According to DFT-r2SCAN, C_O–Li_i in beta-gallia (charge -1, on the O site with 4 Ga at 1.87 to 2.07 Å) (remark: such values missed their lab check, which had only other elements) has an initial-state Ga 2p binding-energy shift from the perfect crystal (one atom 1.8 Å from the defect's centre, the lower in value of 2 sorts there) of -0.70 eV, an initial-state Ga 2p binding-energy shift from the perfect crystal (one atom 1.8 Å from the defect's centre, the higher in value of 2 sorts there) of -0.57 eV, an initial-state Ga 2p binding-energy shift from the perfect crystal (mean over 2 atoms 2.8 Å from the defect's centre) of -0.89 eV and an initial-state Ga 2p binding-energy shift from the perfect crystal (mean over 2 atoms 3.5 Å from the defect's centre) of -0.23 eV.